DFT results

- Ge(100)-(2×1):H with one H per dimer atom, etch step (*Ge)2(*GeH)Ge• + ClF3(g) → (*Ge)2(*GeH)GeF + ClF2(g) (the dangling bond taking F from ClF3), in-plane cell area of 1.28 nm²: HSE06-D3(BJ)//r2SCAN+rVV10 (remark: a structure isn't fully relaxed; its k-points omit Γ, so the gap may be too wide) calculated electronic gap of the thin product slab (surface states included, no gas-phase products present) 1.75 eV, highest occupied energy level of the slab relative to vacuum after the reaction step and removal of any gaseous product -5.42 eV, E_LUMO − E_vac of the slab (after the step, any gaseous product desorbed) -3.66 eV
- (0001)-oriented β-Si₃N₄ covered by NH₂ and NH species at respective areal densities of 6.0 and 6.0 per nm², etch step (*N)2(*NH)Si(CF3) + HF(g) → (*N)2SiF(CF3) + *NH2 (HF breaking the Si-N back bond (to *NH)), in-plane cell area of 1.50 nm²: HSE06-D3(BJ)//r2SCAN+rVV10 (remark: the path runs on past a lower adduct) calculated thin-slab energy gap with the products still on the surface, taking surface states into account 4.50 eV
- Si(111), with one F on each top Si atom, etch step Cl2(g) → Cl (on a further Si) + Cl (on a further Si), with the surface's Si-Si and Si-Si parted, and Si-F formed (the first reaction of Cl2 near the Si-Si back bond of (*Si)SiF3; once the site has reacted with 2 F2), 1.15 nm² cell: HSE06-D3(BJ)//r2SCAN+rVV10 (remark: a ligand bridges two atoms, which the equation doesn't show; an adsorbed atom starts beneath the surface; its k-points omit Γ, so the gap may be too wide) calculated thin-slab energy gap with the products still on the surface, taking surface states into account 1.91 eV
- SiO₂ (amorphous, free surface OH: 1.4 nm⁻²), etch step (*O)3Si(OH) + HCl(g) → (*O)2SiCl(OH) + *OH (HCl breaking the Si-O back bond), four-coordinate Si site, Si-O = 1.62/1.63/1.65/1.66 Å in the initial state, 1.66 Å bond dissociates, 1.45 nm² periodic cell: HSE06-D3(BJ)//r2SCAN+rVV10 (remark: one patch of a glass that a learned potential made; one site of one small amorphous model; the surface is metastable, as it has a lower form) calculated energy gap Eg of the thin slab with its surface states prior to the reaction 6.90 eV, vacuum-referenced highest occupied eigenvalue of the slab prior to the step -8.95 eV, vacuum-referenced lowest unoccupied eigenvalue of the slab prior to the step -2.05 eV, calculated thin-slab band gap including surface states at the transition state 5.85 eV, calculated thin-slab energy gap with the products still on the surface, taking surface states into account 7.13 eV
- adsorbate-free rutile SnO₂(110), etch step *Sn + *OH + HBr(g) → *Sn-Br + H2O(g) (HBr turning OH into H2O; once the site has reacted with 1 HBr), in-plane cell area of 1.29 nm²: HSE06-D3(BJ)//r2SCAN+rVV10 (remark: sensitive to the slab's thickness) calculated energy gap Eg of the thin slab with its surface states prior to the reaction 2.26 eV, vacuum-referenced highest occupied eigenvalue of the slab prior to the step -8.44 eV, vacuum-referenced lowest unoccupied eigenvalue of the slab prior to the step -6.18 eV, calculated electronic gap of the thin product slab (surface states included, no gas-phase products present) 2.12 eV, highest occupied energy level of the slab relative to vacuum after the reaction step and removal of any gaseous product -8.68 eV, E_LUMO − E_vac of the slab (after the step, any gaseous product desorbed) -6.56 eV
- bare Cu2O(111), reaction TiCl4 → TiCl3* + Cl* (dissociative adsorption), simulation cell of area 1.24 nm²: HSE06-D3(BJ)//r2SCAN+rVV10 calculated initial band gap Eg of the thin slab with its surface states 2.05 eV, position of the slab's highest filled level on the vacuum scale prior to the reaction step -5.84 eV, lowest unoccupied eigenvalue of the slab prior to the step (E_vac = 0) -3.79 eV
- TiO₂(101) (anatase), bare, reaction Sn(NMe2)4 → Sn(NMe2)3* + NMe2* (dissociative adsorption), simulation cell of area 1.16 nm²: r2SCAN+rVV10 calculated initial band gap Eg of the thin slab with its surface states 2.89 eV, calculated E_LUMO − E_HOMO of the thin slab with the products on the surface (surface states counted) 1.21 eV
- otherwise H-terminated 4H-SiC(11-20), reaction Si2H6(g) → SiH3* + SiH3* (dissociative adsorption; SiH3 goes to the Si atom and SiH3 to the C atom) at two bonded surface atoms (bare Si and bare C), simulation cell of area 1.07 nm²: HSE06-D3(BJ)//r2SCAN+rVV10 (remark: its k-points omit Γ, so the gap may be too wide) calculated initial band gap Eg of the thin slab with its surface states 2.69 eV, position of the slab's highest filled level on the vacuum scale prior to the reaction step -5.43 eV, lowest unoccupied eigenvalue of the slab prior to the step (E_vac = 0) -2.74 eV, calculated final-state band gap Eg of the thin slab (with surface states, without any gas-phase product) 4.51 eV, highest occupied level of the slab relative to the vacuum level after the reaction and removal of any gaseous product -6.23 eV, E_LUMO of the reacted slab vs. vacuum (any gas-phase product removed) -1.72 eV
- F-terminated Si₀.₅Ge₀.₅(100)-(2×1) with one F per dimer atom, etch step F2(g) → F (on a further Si) + F (on the site's own Si), with the surface's Ge-Si and Si-Ge parted (the first reaction of F2 near the Si-Si back bond of (*Ge)(*Si)SiF2; once the site has reacted with 1 F2), at a site with one Si that starts bonded to F at 1.59, F at 1.59, Si at 2.34 and Ge at 2.38 Å, 1.22 nm² cell: HSE06-D3(BJ)//r2SCAN+rVV10 (remark: its k-points omit Γ, so the gap may be too wide; one random arrangement of the alloy; the saddle may be that of another motion) calculated thin-slab band gap including surface states at the transition state 1.74 eV
- monoclinic HfO₂(001) bearing 7.6 bridging OH per nm² (hydroxylated), reaction O-H* + O-BCl2* → (O)2BCl* + HCl (later ligand exchange; following O-H* + BCl3 → O-BCl2* + HCl; the grafted B is bonded to two O of the surface), simulation cell of area 1.06 nm²: HSE06-D3(BJ)//r2SCAN+rVV10 (remark: the initial surface has a lower form) calculated initial band gap Eg of the thin slab with its surface states 5.45 eV, position of the slab's highest filled level on the vacuum scale prior to the reaction step -8.14 eV, lowest unoccupied eigenvalue of the slab prior to the step (E_vac = 0) -2.69 eV
- hydroxylated monoclinic ZrO2(001), with 7.5 bridging OH per nm², reaction O-H* + TaCl5 → O-TaCl4* + HCl (first ligand exchange), 1.07 nm² cell: HSE06-D3(BJ)//r2SCAN+rVV10 calculated initial band gap Eg of the thin slab with its surface states 5.52 eV, position of the slab's highest filled level on the vacuum scale prior to the reaction step -7.86 eV, lowest unoccupied eigenvalue of the slab prior to the step (E_vac = 0) -2.35 eV, calculated final-state band gap Eg of the thin slab (with surface states, without any gas-phase product) 4.58 eV, highest occupied level of the slab relative to the vacuum level after the reaction and removal of any gaseous product -8.38 eV, E_LUMO of the reacted slab vs. vacuum (any gas-phase product removed) -3.80 eV
- hydroxylated α-Al2O3(0001), with 15.3 bridging OH per nm², reaction O-SiH3* + H2O → O-SiH2(OH)* + H2 (co-reactant's ligand exchange; following O-H* + SiH3(NiPr2) → O-SiH3* + HNiPr2; the grafted Si is bonded to one O of the surface), 1.37 nm² cell: HSE06-D3(BJ)//r2SCAN+rVV10 calculated initial band gap Eg of the thin slab with its surface states 5.82 eV, position of the slab's highest filled level on the vacuum scale prior to the reaction step -6.58 eV, lowest unoccupied eigenvalue of the slab prior to the step (E_vac = 0) -0.76 eV, calculated band gap of the thin slab at the transition state (surface states included) 5.15 eV, calculated final-state band gap Eg of the thin slab (with surface states, without any gas-phase product) 5.97 eV, highest occupied level of the slab relative to the vacuum level after the reaction and removal of any gaseous product -6.86 eV